First-principles data

[DFT (PBE)] zirconium iron silicide ZrFe2Si2 [I4/mmm]: theoretical density = 6.23 g/cc, decomposition energy ΔEd (compound minus competing phases) = 8 meV atom⁻¹, atomization energy per atom = 5.69 eV atom⁻¹, density of states at the Fermi level = 0.72 per eV per atom
[an optimally tuned hybrid (PBE-based)] LiBO2 [Pna21]: calculated Eg^dir − Eg (optimally tuned hybrid) = 0.34 eV, optimally tuned short-range exact-exchange fraction = 35.8 %, position variance ⟨r²⟩ − ⟨r⟩² of the tuning Wannier function = 1.84 Å²